Computed values

- ordered MgSe0.4Te0.6 (space group C2/m), (100) surface plane, 4.6 Å film: DFT (r2SCAN) mean distance to the nearest neighbour 2.706 Å, distance between the film's outermost nuclei 4.548 Å, shortest distance between two atoms 2.570 Å
- tantalum tungsten oxide TaWO4, (100)-oriented slab, about 10 Å thick ({110} on the underlying tetragonal axes), with S for the outermost O: DFT-PBEsol mean distance to the nearest neighbour 2.043 Å, height between the outermost atoms 11.23 Å, distance from a replaced site to the nearest atom of the rest of the film 2.442 Å
- 2H-tin disulfide (space group P-3m1), free-standing 2D crystal, 4 layers: PBE+D3(BJ) mean distance to the nearest neighbour 2.584 Å, height between the outermost atoms 20.42 Å, mean spacing of the layers 5.820 Å
- barium copper oxide Ba2CuO3 (space group Immm), (010) surface plane, 8.2 Å film: DFT-PBEsol mean distance to the nearest neighbour 2.138 Å, distance between the film's outermost nuclei 6.545 Å, shortest distance between two atoms 1.865 Å
- fluorite-type platinum dialuminide (space group Fm-3m), (111) surface plane, 17.0 Å film: DFT-PBEsol mean distance to the nearest neighbour 2.526 Å, distance between the film's outermost nuclei 14.80 Å, shortest distance between two atoms 2.487 Å
- Mo, (001) film, about 8 Å thick, with Au for the outermost Mo: DFT-PBE mean distance to the nearest neighbour 2.765 Å, height between the outermost atoms 6.623 Å, distance from a replaced site to the nearest atom of the rest of the film 2.868 Å
- SnP (space group I4mm), (100) surface, 7.6 Å film: DFT-PBEsol mean distance to the nearest neighbour 2.584 Å, distance between the film's outermost nuclei 5.559 Å, shortest distance between two atoms 2.557 Å
- θ-alumina, (110) surface plane, 5.7 Å film: DFT-PBE mean distance to the nearest neighbour 1.784 Å, distance between the film's outermost nuclei 5.001 Å, shortest distance between two atoms 1.726 Å